DFT results

Q: What does DFT-r2SCAN give for a (114)-oriented HfVGe surface (I4/mmm)?
A: The E_surf is 2.20 J/m2.

Task: estimate the r2SCAN+rVV10 result for a (10-1)-oriented Rb2TaNiSe4 surface (C2/c).
Answer: E_surf 0.23 J/m2

Q: What does r2SCANh give for CaBe7Cd8Ge16P32 (I-4) (no spin)?
A: The formation energy from the elements is -0.22 eV/atom.

Q: What does DFT-r2SCAN give for a (001)-oriented ZrMoN surface (P4/nmm)?
A: The molecular H2O adsorption energy (DFT, r2SCAN) is -0.66 eV.

Q: What does r2SCANh give for Mg15CdSn16O48 (R3)?
A: The total magnetic moment per atom is 0.00 μB/atom.

Q: What does DFT-r2SCAN give for a neutral missing sulfur atom (v_S) in Sc3Se2S (Immm) (S-rich)?
A: The E_f is 4.71 eV.

Q: What does DFT-r2SCAN give for La2BiTe (R-3m)?
A: The computed energy band gap is 0.00 eV.

Q: What does DFT-r2SCAN give for Ta7Nb8PtC16 (P-1)?
A: The incompressibility is 308 GPa.

Q: What does DFT-r2SCAN give for Sr6Rh5O15 (R32)?
A: The computed energy band gap is 0.35 eV.

Q: What does RPBE give for the (01-18) surface of Y3MgZn4 (R-3m)?
A: The Ead of H using RPBE is -0.60 eV, the E_ads of OH (RPBE) is -1.97 eV and the difference in adsorption energy (H minus OH) calculated with the RPBE functional is 1.37 eV.

Task: estimate the r2SCAN+rVV10 result for NdBiO2Cl2 (P4/nmm).
Answer: shear modulus G 36 GPa and elastic modulus 93 GPa

Task: estimate the r2SCAN+rVV10 result for MnGa2S4 (I-4).
Answer: incompressibility 47 GPa

Task: estimate the DFT-PBEsol result for the (01-18) surface of Ti3Ir3Al2 (R3m).
Answer: E_surf 2.20 J/m2

Q: What does r2SCAN+rVV10 give for a (10-12)-oriented Sn3Te2Se surface (P-3m1)?
A: The ionization potential is 4.15 eV.

Task: estimate the revTPSS result for La2Pt3Si (Pmm2).
Answer: volume per atom 21.8 Å³ per atom

Q: What does r2SCAN+rVV10 give for Hg3BeSe4 (P-43m)?
A: The volume per atom is 25.5 Å³ per atom.

Task: estimate the evGW0 result for chalcopyrite CdSiAs2 (I-42d).
Answer: computed energy band gap 1.55 eV
In experiments on it, the band gap is 1.55 eV (chalcopyrite).

Task: estimate the rev-vdW-DF2 result for MgIn2S4 (R-3m).
Answer: total magnetic moment per atom 0.00 μB/atom

Q: What does DFT-r2SCAN give for a (001)-oriented ε-Cu3Sb surface (Pmmn)?
A: The E_surf is 0.35 J/m2.

Q: What does r2SCAN+rVV10 give for Nb2PdTe6 (C2/m)?
A: The volume per atom is 26.5 Å³ per atom.

Task: estimate the DFT-HSE06 result for As2O3 (P2_1).
Answer: computed direct gap Eg^dir 4.43 eV
Experimentally, As2O3 (monoclinic, P21/c) has a band gap of 4.0 eV.

Q: What does DFT-r2SCAN give for MoCoAs (Pnma)?
A: The density is 9.58 g cm⁻³, the energy relative to competing phases is 94 meV atom⁻¹, the cohesive energy Ec is 4.53 eV/atom and the DOS at the Fermi level is 0.27 per eV per atom.

Q: What does r2SCAN+rVV10 give for NaY(SO4)2 (C2/m)?
A: The volume per atom is 13.5 Å³ per atom.

Q: What does DFT-r2SCAN give for Zn5In2S8 (C2)?
A: The total magnetic moment per atom is 0.00 μB/atom.

Task: estimate the DFT-r2SCAN result for Mn2ScO5 (Cmcm).
Answer: density 4.28 g cm⁻³, energy relative to competing phases 56 meV atom⁻¹, cohesive energy Ec 5.64 eV/atom and DOS at the Fermi level 0.13 per eV per atom

Task: estimate the DFT-r2SCAN result for ZrV2Al4 (I4/mmm).
Answer: volume per atom 16.0 Å³ per atom

Q: What does r2SCAN+U give for Pb2MnTeO6 (Fm-3m)?
A: The density is 8.66 g cm⁻³ and the energy relative to competing phases is 27 meV atom⁻¹.
In the lab, Pb2MnTeO6 (Fm-3m) shows a density of 8.643 g/cm³ (cubic, single crystal, X-ray density).

Task: estimate the DFT-r2SCAN result for Gd3Pd6Ga2 (Im-3m) (remark: another defect is cheaper).
Answer: energy cost of the most favourable interchange of two atoms of different species 1.01 eV

Task: estimate the PBE0 result for Ba15YbO4F24 (Cm).
Answer: volume per atom 21.2 Å³ per atom

Q: What does DFT-r2SCAN give for HfFe3 (P3m1)?
A: The incompressibility is 154 GPa.

Task: estimate the DFT-r2SCAN result for a (01-1)-oriented Ca7Mg(O2)8 surface (P1).
Answer: E_surf 0.70 J/m2

Q: What does DFT-r2SCAN give for La4N3F (R-3m)?
A: The total magnetic moment per atom is 0.00 μB/atom.